Calculated properties

* V8Cr2Co (space group #12): r2SCAN ε2 at 3 eV excluding the intraband (Drude) term 25, ε2 at 5 eV excluding the intraband (Drude) term 9.6
* HfNiGe2 (space group #129): r2SCAN ε2 at 0.5 eV excluding the intraband (Drude) term 90, ε2 at 0.75 eV excluding the intraband (Drude) term 63, ε2 at 1 eV excluding the intraband (Drude) term 57, ε2 at 1.25 eV excluding the intraband (Drude) term 35, ε2 at 1.5 eV excluding the intraband (Drude) term 25, ε2 at 2 eV excluding the intraband (Drude) term 19
* EuPdTeO6 (space group #149): r2SCAN ε2 at 0.5 eV excluding the intraband (Drude) term 1.9, ε2 at 0.75 eV excluding the intraband (Drude) term 4.1, ε2 at 1 eV excluding the intraband (Drude) term 1.0, ε2 at 1.25 eV excluding the intraband (Drude) term 1.4, ε2 at 1.5 eV excluding the intraband (Drude) term 1.1, ε2 at 2 eV excluding the intraband (Drude) term 0.24
* Y2Ga3Sn (space group #25): r2SCAN ε2 at 3 eV excluding the intraband (Drude) term 14, ε2 at 5 eV excluding the intraband (Drude) term 8.0
* Y5RuAg2 (space group #55): r2SCAN ε2 at 3 eV excluding the intraband (Drude) term 12, ε2 at 5 eV excluding the intraband (Drude) term 5.3
* Mg2Ni5GeB2 (space group #127): r2SCAN ε2 at 3 eV excluding the intraband (Drude) term 8.8, ε2 at 5 eV excluding the intraband (Drude) term 9.8
* Ca2ZnSi3 (space group #69): r2SCAN ε2 at 3 eV excluding the intraband (Drude) term 17, ε2 at 5 eV excluding the intraband (Drude) term 8.4
* Ca3Ni2Zn7 (space group R-3m): r2SCAN ε2 at 0.5 eV excluding the intraband (Drude) term 134, ε2 at 0.75 eV excluding the intraband (Drude) term 63, ε2 at 1 eV excluding the intraband (Drude) term 34, ε2 at 1.25 eV excluding the intraband (Drude) term 28, ε2 at 1.5 eV excluding the intraband (Drude) term 22, ε2 at 2 eV excluding the intraband (Drude) term 14
* Zr4Sb3 (space group #220): r2SCAN ε2 at 3 eV excluding the intraband (Drude) term 12, ε2 at 5 eV excluding the intraband (Drude) term 10
* Ta3AuN (space group #63): r2SCAN ε2 at 3 eV excluding the intraband (Drude) term 19, ε2 at 5 eV excluding the intraband (Drude) term 8.4
* MoRh4Pt4 (space group I4/mmm): r2SCAN ε2 at 0.5 eV excluding the intraband (Drude) term 119, ε2 at 0.75 eV excluding the intraband (Drude) term 104, ε2 at 1 eV excluding the intraband (Drude) term 89, ε2 at 1.25 eV excluding the intraband (Drude) term 84, ε2 at 1.5 eV excluding the intraband (Drude) term 69, ε2 at 2 eV excluding the intraband (Drude) term 41
* Au6Bi5 (space group #65): r2SCAN ε2 at 0.5 eV excluding the intraband (Drude) term 108, ε2 at 0.75 eV excluding the intraband (Drude) term 58, ε2 at 1 eV excluding the intraband (Drude) term 41, ε2 at 1.25 eV excluding the intraband (Drude) term 33, ε2 at 1.5 eV excluding the intraband (Drude) term 31, ε2 at 2 eV excluding the intraband (Drude) term 25
* TiCoGe (space group #189): r2SCAN ε2 at 0.5 eV excluding the intraband (Drude) term 19, ε2 at 0.75 eV excluding the intraband (Drude) term 16, ε2 at 1 eV excluding the intraband (Drude) term 15, ε2 at 1.25 eV excluding the intraband (Drude) term 25, ε2 at 1.5 eV excluding the intraband (Drude) term 26, ε2 at 2 eV excluding the intraband (Drude) term 29
* Y2Ir5AlB2 (space group #127): r2SCAN ε2 at 3 eV excluding the intraband (Drude) term 14, ε2 at 5 eV excluding the intraband (Drude) term 10
* CaPt4Au (space group #216): r2SCAN ε2 at 0.5 eV excluding the intraband (Drude) term 74, ε2 at 0.75 eV excluding the intraband (Drude) term 57, ε2 at 1 eV excluding the intraband (Drude) term 40, ε2 at 1.25 eV excluding the intraband (Drude) term 35, ε2 at 1.5 eV excluding the intraband (Drude) term 23, ε2 at 2 eV excluding the intraband (Drude) term 15
* CoPdPt2 (space group R-3m): r2SCAN ε2 at 3 eV excluding the intraband (Drude) term 13, ε2 at 5 eV excluding the intraband (Drude) term 5.0
* ScFeOs (space group #74): r2SCAN ε2 at 0.5 eV excluding the intraband (Drude) term 39, ε2 at 0.75 eV excluding the intraband (Drude) term 38, ε2 at 1 eV excluding the intraband (Drude) term 41, ε2 at 1.25 eV excluding the intraband (Drude) term 41, ε2 at 1.5 eV excluding the intraband (Drude) term 36, ε2 at 2 eV excluding the intraband (Drude) term 25
* Y3Zn3Si2 (space group #63): r2SCAN ε2 at 3 eV excluding the intraband (Drude) term 9.1, ε2 at 5 eV excluding the intraband (Drude) term 9.4
* Pd2Ag2AuIn2 (space group #12): r2SCAN ε2 at 3 eV excluding the intraband (Drude) term 9.3, ε2 at 5 eV excluding the intraband (Drude) term 4.6
* Mg2Au3Bi (space group #123): r2SCAN ε2 at 3 eV excluding the intraband (Drude) term 10, ε2 at 5 eV excluding the intraband (Drude) term 4.2
* Mg8IrGa2 (space group #12): r2SCAN ε2 at 0.5 eV excluding the intraband (Drude) term 68, ε2 at 0.75 eV excluding the intraband (Drude) term 42, ε2 at 1 eV excluding the intraband (Drude) term 28, ε2 at 1.25 eV excluding the intraband (Drude) term 27, ε2 at 1.5 eV excluding the intraband (Drude) term 34, ε2 at 2 eV excluding the intraband (Drude) term 27
* La6Ge3TeSe2 (space group #12): r2SCAN+rVV10 ε2 at 0.5 eV excluding the intraband (Drude) term 18, ε2 at 0.75 eV excluding the intraband (Drude) term 14, ε2 at 1 eV excluding the intraband (Drude) term 13, ε2 at 1.25 eV excluding the intraband (Drude) term 12, ε2 at 1.5 eV excluding the intraband (Drude) term 11, ε2 at 2 eV excluding the intraband (Drude) term 7.3
* Sc4Ru2Cu (space group #166): r2SCAN ε2 at 0.5 eV excluding the intraband (Drude) term 53, ε2 at 0.75 eV excluding the intraband (Drude) term 49, ε2 at 1 eV excluding the intraband (Drude) term 43, ε2 at 1.25 eV excluding the intraband (Drude) term 27, ε2 at 1.5 eV excluding the intraband (Drude) term 26, ε2 at 2 eV excluding the intraband (Drude) term 23
* CaLaIr (space group Pnma): r2SCAN ε2 at 3 eV excluding the intraband (Drude) term 12, ε2 at 5 eV excluding the intraband (Drude) term 8.0
* TiCo4Rh (space group #216): r2SCAN ε2 at 0.5 eV excluding the intraband (Drude) term 104, ε2 at 0.75 eV excluding the intraband (Drude) term 102, ε2 at 1 eV excluding the intraband (Drude) term 83, ε2 at 1.25 eV excluding the intraband (Drude) term 48, ε2 at 1.5 eV excluding the intraband (Drude) term 37, ε2 at 2 eV excluding the intraband (Drude) term 25
* VRuRh6 (space group #123): r2SCAN ε2 at 0.5 eV excluding the intraband (Drude) term 157, ε2 at 0.75 eV excluding the intraband (Drude) term 134, ε2 at 1 eV excluding the intraband (Drude) term 90, ε2 at 1.25 eV excluding the intraband (Drude) term 67, ε2 at 1.5 eV excluding the intraband (Drude) term 63, ε2 at 2 eV excluding the intraband (Drude) term 48
* CaLaNiAu (space group #38): r2SCAN ε2 at 0.5 eV excluding the intraband (Drude) term 57, ε2 at 0.75 eV excluding the intraband (Drude) term 42, ε2 at 1 eV excluding the intraband (Drude) term 29, ε2 at 1.25 eV excluding the intraband (Drude) term 23, ε2 at 1.5 eV excluding the intraband (Drude) term 20, ε2 at 2 eV excluding the intraband (Drude) term 15
* Y3Cu4Ga2 (space group C2/m): r2SCAN ε2 at 3 eV excluding the intraband (Drude) term 7.0, ε2 at 5 eV excluding the intraband (Drude) term 8.6
* IrZn8 (space group #139): r2SCAN ε2 at 3 eV excluding the intraband (Drude) term 15, ε2 at 5 eV excluding the intraband (Drude) term 5.8
* Sc4RhGa3 (space group #123): r2SCAN ε2 at 0.5 eV excluding the intraband (Drude) term 18, ε2 at 0.75 eV excluding the intraband (Drude) term 21, ε2 at 1 eV excluding the intraband (Drude) term 31, ε2 at 1.25 eV excluding the intraband (Drude) term 41, ε2 at 1.5 eV excluding the intraband (Drude) term 35, ε2 at 2 eV excluding the intraband (Drude) term 22
* MgNiGe (space group #62): r2SCAN ε2 at 3 eV excluding the intraband (Drude) term 9.9, ε2 at 5 eV excluding the intraband (Drude) term 7.1
* Ca4IrSn (space group C2/c): r2SCAN ε2 at 3 eV excluding the intraband (Drude) term 8.4, ε2 at 5 eV excluding the intraband (Drude) term 5.3